Within PBEsol, a slab cut parallel to the (11-20) plane of MgBi (about 9 Å thick, with Pb for the outermost Mg) (remark: doubtful) is found to have a work function of 3.6 eV.